r²SCAN+rVV10 with HSE06 band edges predicts that monolayer BiOBr on In(101) (remark: this method failed a lab check: a barrier's change between two contacts, against spectra) has a hole injection barrier of 3.513 eV.